First-principles data

We ran LDA on wurtzite GaN with Zn on 16.7% of the cation sites and Ti on 16.7% of the cation sites (stress-free, one quasi-random Ga32Zn8Ti8N48 cell, single domain) (remark: not checked against measurements) and found that its piezoelectric constant e33 is 1.05 C/m², its piezoelectric constant e31 is -0.46 C/m², its piezoelectric constant e15 is -0.24 C/m² and its piezoelectric constant e31,f of a clamped film is -0.85 C/m². When the etch step (*O)2SiF2 + HCl(g) → (*O)SiClF2 + *OH (HCl breaking the Si-O back bond) on a-SiO2 with 4.1 OH/nm² (1.45 nm² cell, Si site starting with 1.58 and 1.58 Å bonds to F and 1.59 and 1.61 Å bonds to O) is calculated with r2SCAN+rVV10 (remark: one patch of a glass that a learned potential made; one site of one small amorphous model; the reference surface relaxed to a lower form; the surface is metastable, as it has a lower form), the length of the new Si-Cl bond in the product is 2.02 Å and the length of the new O-H bond in the product is 0.96 Å. We ran r2SCAN on an O atom (bonded to 1 In and 2 Ga; to 2 In and 2 Ga without the defect; 3.28 Å from the defect) at interstitial H (charge -1; as a hydroxyl; nearest metals Zn at 2.4 Å, Ga at 2.4 Å, Ga at 2.5 Å, In at 2.7 Å and Zn at 2.7 Å) in a-InGaZnO4 (cooling rate 270 K/ps) (remark: such values missed their lab check; a learned potential made the glass; the structure isn't a minimum in HSE06; it may ionize in a larger cell; metals trap two of the electrons, and in HSE06 such forms are almost never as stable as charge +1) and found that its quadrupole coupling C_Q of ¹⁷O is 3.47 MHz and its field-gradient asymmetry η is 0.28. We ran HSE06-D3(BJ)//r2SCAN+rVV10 on the reaction [C4H9S]* + Hf(NMe2)4 → NMe2* + [C4H9S]Hf(NMe2)3 (Hf(NMe2)4 = tetrakis(dimethylamido)hafnium) at a full inhibitor layer of butanethiol (bound by BuSH + OH* → C4H9S* + H2O; 3.3 per nm²) on a-HfO2 (6.7 OH/nm²) (1.19 nm² surface unit cell) (remark: not checked against measurements; one patch of a glass that a learned potential made) and found that its reaction energy (from the separated reactants to the adsorbed products) is -0.31 eV and its reaction energy (from the separated reactants to the separated products) is 0.14 eV. When deposition of solid Ru from gaseous Ru(CH2CHCHCH2)(CO)3 and H2O by Ru(CH2CHCHCH2)(CO)3 + 11 H2O → Ru + 7 CO2 + 14 H2, with all other species gaseous is calculated with rev-vdW-DF2 (remark: this method missed its lab check, putting depositions too far uphill), the electronic reaction energy is 3.63 eV, the reaction free energy with each gas at 1 bar (200 °C) is -3.17 eV, the reaction free energy with each gas at 1 bar (300 °C) is -4.09 eV and the reaction free energy with each gas at 1 bar (400 °C) is -5.03 eV. We ran ωB97M-V/SMD//B3LYP-D4 on the scission of the germanium–oxygen bond in Ge(OH)3-OSi(OH)3 (a molecular model for the oxide of SiGe) by HCl in water (extra explicit H2O: 3, etchant: 1 mol/L, preassociated, mechanism: associative) (remark: this method missed its lab check; the change with temperature is unreliable) and found that its Gibbs energy barrier at 80 °C (largest rise from the reactants or any minimum reached first) is 33.4 kJ/mol and its log10 of the Eyring rate per bond in s⁻¹ (80 °C, 1 mol/L of preassociated etchant) is 7.9. When the reaction N-H* + MoCl5 → N-MoCl4* + HCl at a full inhibitor layer of 1,2-ethanedithiol (bound by ethanedithiol + NH2* → C2H5S2* + NH3; 3.4 per nm²), less one molecule per cell, on amorphous Si3N4 with surface densities of 4.3 NH2 and 4.3 NH per nm² (1.16 nm² surface unit cell) is calculated with r2SCAN+rVV10 (remark: an unconfirmed saddle; one patch of a glass that a learned potential made; the reference layer relaxed to a lower form; the slab has a lower form), the reacting Mo-N distance at the transition state (shorter of two) is 2.19 Å, the reacting Mo-N distance at the transition state (longer of two) is 2.37 Å, the reacting N-H distance at the transition state is 1.04 Å, the reacting Mo-Cl distance at the transition state is 3.48 Å and the reacting H-Cl distance at the transition state is 2.24 Å. When gaseous AlH3(PMe3)⁻ (doublet, in loosely held pieces, anion of: trihydrido(trimethylphosphine)aluminium) is calculated with ωB97X-D3(BJ) (remark: the ion is at best metastable), the shortest Al-H distance is 1.639 Å and the Al-P distance is 4.960 Å. When the reaction SiMe2(C2H4CF3)(NMe2) → C7H15F3NSi* + H* (by C-H scission; SiMe2(C2H4CF3)(NMe2) = (dimethylamino)dimethyl(3,3,3-trifluoropropyl)silane) on bare Mo(110) (1.12 nm² cell) is calculated with optB88-vdW//r2SCAN+rVV10 (remark: r2SCAN+rVV10 missed its lab check on barriers), the activation barrier (from the adsorbed state) is 0.51 eV and the transition-state energy (relative to the separated reactants) is -0.82 eV. We ran harmonic transition-state theory on r2SCAN+rVV10//rev-vdW-DF2 on the reaction SiH3I* → SiH3* + I* on Ni-terminated δ-Ni2Si(100) (axes b < a < c) (remark: the same calculation in rev-vdW-DF2 missed its lab check on barriers; it probably has a faster way to split) and found that its log10 of the forward rate constant in s⁻¹ (200 °C) is 9.4, its log10 of the forward rate constant in s⁻¹ (300 °C) is 10.0, its log10 of the forward rate constant in s⁻¹ (400 °C) is 10.4, its log10 of the backward rate constant in s⁻¹ (300 °C, per site at unit coverages) is 1.5 and its log10 of the reaction probability per collision from the gas (300 °C) is 0.0. We ran r2SCAN+rVV10 on a (001) superlattice of rutile TiO2 and HfO2 (5 and 1 cation planes in turn, stress-free, space group C2/m) (remark: not checked against measurements; the rutile cell can't hold a distortion that may lower it) and found that its effective coordination number of Hf is 6, its largest displacement of Hf from its ideal site is 0.00 Å and its largest displacement of O from its ideal site is 0.11 Å. We ran DD-RSH-CAM on the Au_Si defect in zinc-blende Ge0.5Si0.5 in F-43m, No. 216 and found that its zero phonon line (hole capture at charge -1) is 0.61 eV.